Calculated properties

| Crystal | Space group | System | observed | Theory | Remark | Result |
|---|---|---|---|---|---|---|
| WPt6Ag | P4/mmm | substitutional lithium on the silver site, sublattice concentration 1/4 | - | DFT-HSE06 | - | electronic DOS in a window of about ±0.4 eV centered on the Fermi energy 0.454 states/eV per atom |
| Sn3O4 | P21/c | substitutional thallium on the tin site (3-fold site), sublattice concentration 1/12 | - | rVV10 | - | ΔE_sub 2.09 eV |
| Ir2SbAsS2 | P21 | - | - | DFT-PBEsol | - | directional harmonic mean hole mass ⟨1/m_h*⟩⁻¹ 0.473 m₀; alloy formation enthalpy from the P213 parent compounds IrSbS and IrAsS 30.53 meV/atom |
| WAl (1 1 0) surface | Fd-3m | 8.8 Å slab | - | DFT-r2SCAN | - | electronic DOS in a window of about ±0.2 eV centered on the Fermi energy 0.560 states/eV per atom |
| PrRu2P2 | I4/mmm | - | - | DFT-HSE06 | doubtful: the cell isn't fully relaxed | electronic DOS in a window of about ±0.4 eV centered on the Fermi energy 0.281 states/eV per atom; spin polarisation near the Fermi level 1.72 %; maximum atom-resolved spin moment 2.022 μB |
| CaInGaF6 | P312 | neutral lithium interstitial, 27-site supercell, all Δμ = 0 relative to the elemental phases | - | DFT-PBEsol | - | ΔE_f -1.00 eV |
| Cr3Ru | P4/mmm | - | Cr3Ru (Cr3Si type, Pm-3n): band gap 0 eV (a metal, no gap) | TM | doubtful | calculated band gap 0.00 eV |
| Sr2CaLaIr | P4/mmm | - | - | vdW-DF-C09 | - | electronic DOS in a window of about ±0.4 eV centered on the Fermi energy 0.725 states/eV per atom |